Calculated properties

When interstitial H near the interface of SiO2 on relaxed Si0.25Ge0.75(001) (distance from interface 1 8.6 Å into Si0.25Ge0.75, charge +1 structure bonded to 1 Ge + 1 Si, charge -1 structure bonded to 1 Si) is calculated with TASK (remark: one site in one model; the same calculation in HSE06 missed its lab check), the transition level above valence band of Si0.25Ge0.75 (+1/-1) is 0.24 eV.